formula  symmetry  experiment  method  formation energy [eV atom⁻¹]
NiAs-type NiBi  P63/mmc  formation enthalpy -1.85 kcal/mol (298 K)  r2SCAN+rVV10  0.00
ScAsO3  R3m  -  r²SCAN  -2.54